Calculated properties

r²SCAN run on KLu2NbO6 in C2/m finished: mean distance from the Lu site to its first shell of neighbours = 2.336 Å